We ran r2SCAN on Al₅Au₅Ba₂ (space group Amm2, No. 38) and found that its elastic constant (C11) is 122 GPa, its elastic constant (C12) is 50.1 GPa, its elastic constant (C13) is 58.7 GPa, its elastic constant (C22) is 130 GPa, its elastic constant (C23) is 69.8 GPa and its elastic constant (C33) is 125 GPa.
We ran r²SCAN shifted to the HSE06 gap on AlGaMgS₄ (space group I4̄, No. 82) and found that its refractive index at long wavelengths is 2.15, its electronic permittivity is 4.61, its refractive index at 589 nm is 2.22, its birefringence at long wavelengths is 0.012, its birefringence at 589 nm is 0.018 and its Abbe number is 22.